Within r²SCAN+rVV10, CsZnBr3 (space group C2/c) is found to have an energy of formation of -1.45 eV per atom.

LaCoAl4 (space group No. 51) was studied in DFT (r2SCAN), where its elongation of the equilibrium shape equals 1.03, its flatness of the equilibrium shape equals 1.18, its share of the equilibrium shape on its main form of face equals 36 %, its mean surface energy of the equilibrium shape equals 1.405 J/m², its formation energy of a 5 nm particle equals -0.302 eV per atom and its sphericity of the equilibrium shape equals 0.95.

Within DFT (r2SCAN), TiCu3Zn (space group No. 62) is found to have a net moment of 0.00 μB per atom.

Within DFT (r2SCAN), the (0001) surface of Ag2CO3 (space group P31c) (remark: perhaps lowered by a distortion) is found to have a surface energy of 0.35 J/m².